hexagonal HoHSe (P-6m2) by r2SCAN meta-GGA => volume per atom 16 A^3/atom
tetragonal SrEuF4 (P4/mmm) by r2SCAN shifted to the HSE06 gap => calculated absorption threshold measured from the band-gap energy 1.01 eV, energy at which direct absorption first reaches 10 per micrometre 3.96 eV, direct absorption coefficient at 589 nm 0.00 per μm, theoretical maximum power conversion efficiency of a 0.5 μm thick solar cell from direct absorption 0.9 %
triclinic C22H4F10N4O2 (P-1) by r2SCAN+rVV10 => Vzz(O) 13.4 ×10²¹ V/m², (Vxx − Vyy)/Vzz at the O site 0.10, absolute value of eQV_zz/h at the oxygen nucleus 8.31 MHz, highest zero-field quadrupole resonance frequency of the O nuclei 2.49 MHz
hexagonal La3PdCu2In3 (P-62m) by r2SCAN meta-GGA => calculated bandgap energy 0.0 eV